Simulation summary

With PBEsol, we obtain for rhombohedral yttrium scandium aluminum nitride Y₂ScAlN₄ (space group R3m) an elastic constant C33 of 396.1 GPa, an elastic constant C44 of 122.4 GPa, a Poisson's ratio (Hill average) of 0.252, a longitudinal speed of sound in a polycrystal of 8.064 km/s, a transverse speed of sound in a polycrystal of 4.641 km/s and an elastic Debye temperature of 670.0 K. Calculations on the orthorhombic bismuth niobium telluride BiNbTe₄(100) surface (space group Pmn2₁) (5.7 Å film) with PBE yield an ionization energy of 4.71 eV. With PBE+D3(BJ), we obtain for trigonal PtPI (space group P3m1) a volume of 21.1 Å³ per atom. With LDA, we obtain for rhombohedral scandium cadmium aluminum oxide ScCdAlO₄ (space group R3m) a computed widest gap near the Fermi level of 2.125 eV and a computed gap between filled and empty levels of 2.125 eV. Calculations on In3PAsSb (space group P3m1) with PBE yield a volume of 30.8 Å³ per atom. With PBE, we obtain for a (111) slab of cubic Mg₃Sc intermetallic (space group Pm-3m) (10.3 Å film) a computed band gap of 0.00 eV. Calculations on P_S (site 1 of 7) in trigonal W₂Mo₂S₇Te (space group P3m1) (1 in 21) with r2SCAN+D3(BJ) yield a substitution energy of 1.77 eV. Calculations on the orthorhombic In₂AlP₂As(100) surface (space group Imm2) (4.2 Å film) with HSE06@PBE yield an ionization energy of 5.93 eV. With HSE06, we obtain for the trigonal SiGe(11-20) surface (space group P-3m1) (5.9 Å film, hydrogen-capped) a computed band gap of 2.64 eV. As measured, Si0.5Ge0.5 (alloy, amorphous) has an optical gap of 1.43 eV (film, hydrogenated a-Si,Ge:H, about 50 at.% Ge, magnetron sputtered, Tauc plot). Calculations on trigonal scandium gallium nitride ScGaN₂ (space group P3m1) with r2SCAN+D3(BJ) yield a hole mass (harmonic mean over directions) of 2.561 m_e, a shear modulus (Hill average) of 62.32 GPa, a Young's modulus (Hill average) of 166.0 GPa, an elastic constant C11 of 270.7 GPa, an elastic constant C12 of 124.3 GPa and an elastic constant C13 of 123.8 GPa. Calculations on Nb_Ta (12-fold site) in orthorhombic Ta₃W₄Mo intermetallic (space group Pmm2) (16.7% Nb) with LDA yield a density of states within about 0.4 eV of the Fermi level of 0.775 states/eV per atom. With vdW-DF-C09, we obtain for tetragonal Ca₂TiGeN₄ (space group I-4) a volume of 13.6 Å³ per atom. With r2SCAN, we obtain for the monoclinic In₂Al₂N₃P(010) surface (space group Cm) (7.0 Å film) an electron affinity of 4.18 eV. With PBE+D3, we obtain for the tetragonal potassium aluminum telluride KAlTe₂(101) surface (space group I4/mcm) (8.0 Å film) an ionization energy of 4.72 eV. With rev-vdW-DF2, we obtain for Se_Bi[0] (site 1 of 2) in rhombohedral GeBi₂Se₂Te₂ (space group R3m) (28-atom cell) a mean outward shift of the defect site's first shell of neighbours of 0.046 Å and a largest shift of a host atom of 0.214 Å. Calculations on a sheet of BiInSe3 (space group R3m) (1 layer) with PBE0@PBE yield a computed smallest direct gap of 2.683 eV.